Simulation summary

Fe4OF7 (space group Cc, #9) | r²SCAN+U | average Bader volume per Fe atom: 9.3 Å^3 | average Bader volume per O atom: 13.9 Å^3 | average Bader volume per F atom: 13.2 Å^3
LiPaU2S4 (space group P2/m) | DFT-r2SCAN | average Li Bader charge: 0.91 e | average Pa Bader charge: 1.83 e | average U Bader charge: 1.61 e | average S Bader charge: -1.49 e
Au2ZnAl2 (space group Pmmn, #59) | DFT-r2SCAN | spectral position of the reflectivity minimum: 410 nm | reflectivity at the dip: 53 %
La3Ru2Zn4 (space group C2/m) | DFT-r2SCAN | elastic constant C11: 89.4 GPa | elastic constant C12: 61.9 GPa | elastic constant C13: 45.1 GPa | elastic constant C22: 117 GPa | elastic constant C23: 59.9 GPa | elastic constant C33: 81.8 GPa